DFT results

RuIrO4 (#14), biaxially strained by -1.5% in the (001) plane by r2SCAN meta-GGA → DOS within ~0.4 eV of EF 0.543 states/eV per atom, strain energy Es 7.403 meV/atom, direction-averaged in-plane stress σip (positive for tension) -8.055 GPa